| formula | symmetry | system | theory | remark | result |
|---|---|---|---|---|---|
| Mg2CdZnTeSe3 | Pmm2 | - | DFT-r2SCAN | - | Se–neighbour distance averaged over the 4 closest atoms 2.591 Å |
| AuAlSSe | Pm | on the lattice of InAlSSe | HSE06+D3(BJ) | doubtful: a control may not isolate what it is meant to, or may not be quite as described | computed band gap 0.0 eV |
| ScTi2N3 | P-3m1 | - | PBEsol+DMFT | - | computed band gap 0.0 eV |
| RuCo3Ni2 | P3m1 | - | optB88-vdW | - | net magnetization 0.9 μB/atom |